{"compound": "SrHfP2", "space_group": "R-3m", "method": "DFT-HSE06", "crystal density [g cm⁻³]": 6.01, "formation energy with respect to competing phases [meV per atom]": -44}
{"compound": "La11Au12Bi16As", "space_group": "P1", "method": "DFT-PBEsol", "crystal density [g cm⁻³]": 11.24, "formation energy with respect to competing phases [meV per atom]": 46}
{"compound": "SrPd6Sb4", "space_group": "P-6m2", "method": "DFT-r2SCAN", "crystal density [g cm⁻³]": 9.20, "formation energy with respect to competing phases [meV per atom]": 39, "E_coh [eV per atom]": 3.91, "D(EF) [per eV per atom]": 0.40}
{"compound": "Ag8Al7WO16", "space_group": "P-3m1, trigonal", "method": "DFT-r2SCAN", "crystal density [g cm⁻³]": 6.77, "formation energy with respect to competing phases [meV per atom]": 174, "E_coh [eV per atom]": 5.17, "D(EF) [per eV per atom]": 0.14}
{"compound": "La16Pd15GeSb32", "space_group": "I-42m, tetragonal", "method": "r2SCAN+rVV10", "crystal density [g cm⁻³]": 7.90, "formation energy with respect to competing phases [meV per atom]": 18, "E_coh [eV per atom]": 4.53, "D(EF) [per eV per atom]": 0.56}
{"compound": "Th5Bi3", "space_group": "P6_3/mcm, hexagonal", "method": "r2SCAN+rVV10", "crystal density [g cm⁻³]": 11.68, "formation energy with respect to competing phases [meV per atom]": 78, "E_coh [eV per atom]": 5.45, "D(EF) [per eV per atom]": 1.20}
{"compound": "Ag3SbO4", "space_group": "P-43n, cubic", "method": "DFT-r2SCAN", "crystal density [g cm⁻³]": 6.85, "formation energy with respect to competing phases [meV per atom]": 136, "E_coh [eV per atom]": 3.43}
{"compound": "Th2CN", "space_group": "R-3m, rhombohedral", "method": "DFT-r2SCAN", "crystal density [g cm⁻³]": 11.05, "formation energy with respect to competing phases [meV per atom]": -3, "E_coh [eV per atom]": 7.16, "D(EF) [per eV per atom]": 0.31}
{"compound": "Cu3MgFe2O8", "space_group": "R-3m", "method": "r2SCAN+U+rVV10", "crystal density [g cm⁻³]": 5.35, "formation energy with respect to competing phases [meV per atom]": 20, "D(EF) [per eV per atom]": 0.29}
{"compound": "In2Te5(I)", "method": "r2SCAN+rVV10", "crystal density [g cm⁻³]": 5.85, "formation energy with respect to competing phases [meV per atom]": -7, "E_coh [eV per atom]": 2.83}
{"compound": "AgAuO2", "space_group": "P2_1/c, monoclinic", "method": "DFT-r2SCAN", "crystal density [g cm⁻³]": 9.67, "formation energy with respect to competing phases [meV per atom]": -45, "E_coh [eV per atom]": 3.22}
{"compound": "Ta5N6", "space_group": "P63/mcm", "method": "DFT-r2SCAN", "crystal density [g cm⁻³]": 13.53, "formation energy with respect to competing phases [meV per atom]": 17, "E_coh [eV per atom]": 7.50, "D(EF) [per eV per atom]": 0.35}
{"compound": "Pd3Se4", "space_group": "R-3m, rhombohedral", "method": "r2SCAN+rVV10", "crystal density [g cm⁻³]": 7.74, "formation energy with respect to competing phases [meV per atom]": 67, "E_coh [eV per atom]": 3.74, "D(EF) [per eV per atom]": 0.36}
{"compound": "hexagonal ZrRuAs", "method": "DFT-r2SCAN", "crystal density [g cm⁻³]": 9.02, "formation energy with respect to competing phases [meV per atom]": 7, "E_coh [eV per atom]": 5.90, "D(EF) [per eV per atom]": 0.79}
{"compound": "Zr2GeTe", "space_group": "P6_3/mmc, hexagonal", "method": "DFT-r2SCAN", "crystal density [g cm⁻³]": 7.00, "formation energy with respect to competing phases [meV per atom]": -22, "E_coh [eV per atom]": 5.40, "D(EF) [per eV per atom]": 0.29}
{"compound": "Zr3Ta2Ga3", "space_group": "P6_3/mcm, hexagonal", "method": "DFT-r2SCAN", "crystal density [g cm⁻³]": 9.35, "formation energy with respect to competing phases [meV per atom]": 3, "E_coh [eV per atom]": 5.73, "D(EF) [per eV per atom]": 0.37}